Calculated properties

Crystal; Case; Theory; Remark; Formation energy of the defect in the 0 charge state [eV]; Formation energy of the defect in the -1 charge state [eV]; Formation energy of the defect in the -2 charge state [eV]
molecular O₂ interstitial defect in amorphous InZnO (In/Zn = 1/1); at a site beside a void where it rests at charge 0 as a triplet O2 molecule, with O bonded to no metal, and O bonded to In at 2.41 Å, In at 2.62 Å, Fermi level at the conduction band minimum, against O2 gas; HSE06; "a learned potential made the glass; not checked against measurements, and a related check on crystals missed; without dispersion; one site in one model"; 1.41; 0.57; 0.62